With DSH, we obtain for In substituting for Al in Sc2GaAlN4 (P2/m) (1 in 4) a theoretical largest eigenvalue gap in the neighborhood of the Fermi level of 2.894 eV and a theoretical E_LUMO − E_HOMO of 2.894 eV. Calculations on the Sr₂NH(101̄0) surface (R3̄m) (slab thickness = 6.5 Å) with GGA-PBEsol yield a surface energy of 1.1 J/m^2. With BEEF-vdW, we obtain for the TiIn₂(0 1 0) surface (Cmmm) (slab thickness = 13.1 Å) an average DOS within approximately ±0.2 eV of the Fermi level of 0.547 states/eV per atom. With MS1, we obtain for Hg substituting for In in Ti3Ir4In (P4/mmm) (1 in 4) (remark: doubtful: it includes the strain energy of another functional's geometry) a substitutional energy of 0.9 eV. Calculations on Co₃Ni₄Al₇ (P4mm) with LDA yield an average DOS within approximately ±0.4 eV of the Fermi level of 0.493 states/eV per atom. Calculations on the Y₃NiIn₂Ga₃(101̄0) surface (P6̄2m) (slab thickness = 12.3 Å) with BEEF-vdW yield a work function Φ of 3.7 eV. Calculations on the I_S defect in TaSnSSe₃ (P3m1) (sublattice concentration 1/4) with r2SCAN-L (remark: doubtful: the average over energy may be far from the value at the Fermi level itself, and can even change the other way) yield an average DOS within approximately ±0.4 eV of the Fermi level of 0.286 states/eV per atom. With HSE, we obtain for SrPdZnGe₂ (I4̄m2) a theoretical band gap of 0.0 eV. Calculations on Zn substituting for Ga in La6AuGa (C2/m) (1 in 4) with r²SCAN (remark: doubtful: the cells may differ in a second way, such as a distortion that only some of them made, so their differences needn't come from the stated change) yield a lattice parameter a of 7.693 Å, a lattice constant b of 7.701 Å, a lattice parameter c of 9.382 Å, a mean dopant-site bond length (CN = 8) of 3.226 Å and a per-atom volume change ΔV/V0 of 1.980 %. Calculations on the FrRhF₆(112̄0) surface (R3̄) (slab thickness = 4.0 Å) with r²SCAN yield a largest on-site spin moment of 1.124 Bohr magnetons. Calculations on the Si_Al defect in MnCu₂Al Heusler alloy (Si doping level: 25%) with GGA-PBEsol (remark: doubtful: the k-mesh, or the interpolation on it, may be too coarse) yield an average DOS within approximately ±0.4 eV of the Fermi level of 0.377 states/eV per atom and a spin polarisation of the electronic states near the Fermi level of -18.99 %. Calculations on Ga₂GeSe (I4̄2d) with GGA-PBEsol yield a heat of formation of -0.3 eV/atom. Calculations on CaFeSbO₅ (C2/c) with Hartree-Fock yield a largest on-site spin moment of 4.436 Bohr magnetons. With PET-MAD-S 1.6 (machine-learned potential), we obtain for PdCuGa (I4mm) an atomic volume of 14 A^3/atom. Calculations on HgPF₆Br (P1) with GLLB-SC (remark: doubtful) yield a hole effective mass (harmonic mean over directions) of 6.131 mₑ. With GGA-PBEsol, we obtain for SrB₂C₂ (I4/mcm) an elastic constant C33 of 155.2 GPa, an elastic constant C44 of 61.63 GPa, a ν_VRH of 0.211, a longitudinal wave speed cL in a polycrystal of 8.333 km/s, a polycrystalline transverse sound velocity of 5.043 km/s and a θD^el of 732.6 K.